First-principles data

Formula  Space group  Functional  Result
Y5Ir2Au  I4/mcm  r²SCAN  stiffness coefficient c11 107 GPa; stiffness coefficient c12 68.9 GPa; stiffness coefficient c13 62.8 GPa; stiffness coefficient c33 89.6 GPa; stiffness coefficient c44 21.8 GPa; stiffness coefficient c66 29.9 GPa
NiRh3  I4/mmm  r2SCAN + SOC  m_orb(Ni) for M ∥ c 0.060 Bohr magnetons; m_orb(Ni) for M ∥ a 0.056 Bohr magnetons
tetragonal calcium gold gallium germanide (Ca2Au3Ga4Ge)  P-4m2  r²SCAN  EFG Vzz (Ca) 1.47 ×10²¹ V/m²; Ca-site field-gradient asymmetry parameter 0.39; modulus of the calcium nuclear quadrupole coupling e²Qq/h 1.45 MHz; highest nuclear quadrupole resonance frequency of calcium 0.307 MHz; EFG Vzz (Ge) -9.95 ×10²¹ V/m²; Ge-site field-gradient asymmetry parameter 0.00
cubic Rh-Sn compound Rh3Sn  Pm-3m  r²SCAN  NN Rh–Rh separation 2.77 angstrom; closest Rh–Sn contact distance 2.77 angstrom
trigonal rubidium strontium vanadium bromide (RbSrVBr6)  P-31c  r2SCAN+U+rVV10  modulus of the strontium nuclear quadrupole coupling e²Qq/h 24.6 MHz; highest nuclear quadrupole resonance frequency of strontium 4.10 MHz; EFG Vzz (V) 7.06 ×10²¹ V/m²; V-site field-gradient asymmetry parameter 0.00; modulus of the vanadium nuclear quadrupole coupling e²Qq/h 8.88 MHz; highest nuclear quadrupole resonance frequency of vanadium 1.90 MHz
tetragonal strontium bismuth nickel oxide (Sr2BiNiO6)  I4/m  r2SCAN+U  stiffness coefficient c16 -13.5 GPa
pyrochlore Ti2Yb2O7  -  r²SCAN  spontaneous magnetization 0.19 T
rhombohedral Ca-Ni-Sn compound Ca2Ni3Sn  R-3m  r²SCAN  imaginary part of the interband dielectric function at 0.5 eV 98; imaginary part of the interband dielectric function at 0.75 eV 65; imaginary part of the interband dielectric function at 1 eV 34; imaginary part of the interband dielectric function at 1.25 eV 24; imaginary part of the interband dielectric function at 1.5 eV 15; imaginary part of the interband dielectric function at 2 eV 9.6